Q: What does r2SCAN+rVV10 give for 6L WSe2 (AbA/BcB/AbA/BcB/AbA/BcB) (atomic planes listed from the bottom, A/B/C for anions and a/b/c for cations) (remark: not checked against measurements)?
A: The mean electrostatic potential at layer 2's atoms minus layer 1's (from the bottom) is -39.0 mV, the electron transfer upward from layer 1 to layer 2 is 1.37 ×10¹² cm⁻², the mean electrostatic potential at layer 3's atoms minus layer 2's (from the bottom) is 47.3 mV, the electron transfer upward from layer 2 to layer 3 is -1.50 ×10¹² cm⁻², the mean electrostatic potential at layer 4's atoms minus layer 3's (from the bottom) is -47.1 mV and the electron transfer upward from layer 3 to layer 4 is 1.51 ×10¹² cm⁻².

Task: estimate the LDA result for a 5-layer stack of BN in Ab Ba Cb Ba Ab stacking (sites lettered from the bottom, anions in capitals) (remark: not checked against measurements).
Answer: mean electrostatic potential at layer 2's atoms minus layer 1's (from the bottom) 12.7 mV, mean electrostatic potential at layer 3's atoms minus layer 2's (from the bottom) -140.4 mV, mean electrostatic potential at layer 4's atoms minus layer 3's (from the bottom) 140.4 mV and mean electrostatic potential at layer 5's atoms minus layer 4's (from the bottom) -12.7 mV

Q: What does rev-vdW-DF2 give for 5-layer MoS2 with AbA BcB AbA BcB AbA stacking (atomic planes listed from the bottom, A/B/C for anions and a/b/c for cations) (remark: not checked against measurements)?
A: The mean electrostatic potential at layer 2's atoms minus layer 1's (from the bottom) is -51.2 mV, the mean electrostatic potential at layer 3's atoms minus layer 2's (from the bottom) is 60.2 mV, the mean electrostatic potential at layer 4's atoms minus layer 3's (from the bottom) is -60.2 mV and the mean electrostatic potential at layer 5's atoms minus layer 4's (from the bottom) is 51.2 mV.